Computed values

| Crystal | Space group | Case | Method | Result | measured |
|---|---|---|---|---|---|
| V3Mn3Si2 | R3m | - | DFT (r2SCAN) | mass per unit volume 6.58 g/cm³; energy above the lowest-energy combination of other phases 45 meV atom⁻¹; cohesive energy 4.52 eV atom⁻¹; Fermi-level density of states 0.41 per eV per atom | - |
| Mn3CoSi4 | R3 | - | DFT (r2SCAN) | mass per unit volume 6.07 g/cm³; energy above the lowest-energy combination of other phases 44 meV atom⁻¹; cohesive energy 4.47 eV atom⁻¹; Fermi-level density of states 0.37 per eV per atom | - |
| Ga₂Sr₃P₄ | C2/c | - | r2SCAN+rVV10 | mass per unit volume 3.94 g/cm³; energy above the lowest-energy combination of other phases -15 meV atom⁻¹; cohesive energy 3.96 eV atom⁻¹ | density 3.931 g/cm³ (monoclinic, single crystal, 200 K, X-ray density) |
| α-GaGeTe | - | - | DFT (r2SCAN) | mass per unit volume 5.21 g/cm³; energy above the lowest-energy combination of other phases -2 meV atom⁻¹; cohesive energy 3.29 eV atom⁻¹ | density 5.3 g/cm³ (rhombohedral, directly measured, below X-ray density) |
| Sc3ReB7 | Cmcm | - | DFT (r2SCAN) | mass per unit volume 5.81 g/cm³; energy above the lowest-energy combination of other phases 19 meV atom⁻¹; cohesive energy 6.53 eV atom⁻¹; Fermi-level density of states 0.19 per eV per atom | - |
| VCsO₃ | Pbcm | - | r2SCAN+rVV10 | mass per unit volume 4.13 g/cm³; energy above the lowest-energy combination of other phases -22 meV atom⁻¹; cohesive energy 5.44 eV atom⁻¹ | - |
| Bi₄Te₅S | R3̄m | - | rev-vdW-DF2 | mass per unit volume 7.50 g/cm³; energy above the lowest-energy combination of other phases 3 meV atom⁻¹ | - |
| Bi₃Pt₂Sb | P2₁ | - | DFT (r2SCAN) | mass per unit volume 12.55 g/cm³; energy above the lowest-energy combination of other phases 18 meV atom⁻¹; cohesive energy 3.78 eV atom⁻¹; Fermi-level density of states 0.25 per eV per atom | - |
| Sc2SBr2 | R-3m | - | rev-vdW-DF2 | mass per unit volume 4.15 g/cm³; energy above the lowest-energy combination of other phases -41 meV atom⁻¹; Fermi-level density of states 0.39 per eV per atom | - |
| GaIn₃Rh₄ | P4/mmm | - | r2SCAN+rVV10 | mass per unit volume 11.03 g/cm³; energy above the lowest-energy combination of other phases 6 meV atom⁻¹; cohesive energy 4.86 eV atom⁻¹; Fermi-level density of states 0.28 per eV per atom | - |
| TlMgNa₂ | F4̄3m | - | DFT (r2SCAN) | mass per unit volume 4.48 g/cm³; energy above the lowest-energy combination of other phases 9 meV atom⁻¹; cohesive energy 1.58 eV atom⁻¹; Fermi-level density of states 0.39 per eV per atom | - |
| Cs3YF6 | I4/mmm | - | rev-vdW-DF2 | mass per unit volume 3.96 g/cm³; energy above the lowest-energy combination of other phases 87 meV atom⁻¹ | - |
| BiSn₂Ca₂ | Cmmm | without spin polarization | r2SCAN+rVV10 | mass per unit volume 6.03 g/cm³; cohesive energy 3.38 eV atom⁻¹; Fermi-level density of states 0.368 per eV per atom | - |
| Ba₄OF₆ | P4₂/nmc | - | DFT (r2SCAN) | mass per unit volume 4.76 g/cm³; energy above the lowest-energy combination of other phases 25 meV atom⁻¹; cohesive energy 5.38 eV atom⁻¹ | - |
| Ho3VO6 | R-3 | - | r2SCAN+U | mass per unit volume 7.98 g/cm³; energy above the lowest-energy combination of other phases 19 meV atom⁻¹ | - |
| Tl₂GeO₃ | Cmc2₁ | - | DFT (r2SCAN) | mass per unit volume 7.80 g/cm³; energy above the lowest-energy combination of other phases 22 meV atom⁻¹; cohesive energy 4.08 eV atom⁻¹ | - |
| Y₂CaS₃ | P3̄m1 | - | DFT (r2SCAN) | mass per unit volume 4.01 g/cm³; energy above the lowest-energy combination of other phases -4 meV atom⁻¹; cohesive energy 5.52 eV atom⁻¹; Fermi-level density of states 0.29 per eV per atom | - |
| InZr4Te8 | R-3m | - | DFT (r2SCAN) | mass per unit volume 5.56 g/cm³; energy above the lowest-energy combination of other phases 12 meV atom⁻¹; cohesive energy 4.31 eV atom⁻¹; Fermi-level density of states 0.39 per eV per atom | - |
| ErBa₂SbO₆ | Fm3̄m | - | hybrid DFT (HSE06) | mass per unit volume 7.45 g/cm³; energy above the lowest-energy combination of other phases -102 meV atom⁻¹ | - |
| Sb3TeS2 | P-3m1 | - | r2SCAN+D4 | mass per unit volume 5.52 g/cm³; energy above the lowest-energy combination of other phases 49 meV atom⁻¹; Fermi-level density of states 0.03 per eV per atom | - |
| W₃ZrCs₂O₁₂ | C2 | - | r2SCAN+rVV10 | mass per unit volume 6.40 g/cm³; energy above the lowest-energy combination of other phases -9 meV atom⁻¹; cohesive energy 6.39 eV atom⁻¹ | - |
| Lu₂Ba₃O₆ | Cmce | - | DFT (r2SCAN) | mass per unit volume 7.20 g/cm³; energy above the lowest-energy combination of other phases 16 meV atom⁻¹; cohesive energy 6.16 eV atom⁻¹ | - |
| V₈O | P4₂/mnm | - | DFT (r2SCAN) | mass per unit volume 6.31 g/cm³; energy above the lowest-energy combination of other phases -32 meV atom⁻¹; cohesive energy 4.99 eV atom⁻¹; Fermi-level density of states 0.80 per eV per atom | - |
| ZnCd₂MgTe₄ | I4̄2m | - | DFT (r2SCAN) | mass per unit volume 5.17 g/cm³; energy above the lowest-energy combination of other phases 9 meV atom⁻¹; cohesive energy 2.48 eV atom⁻¹ | - |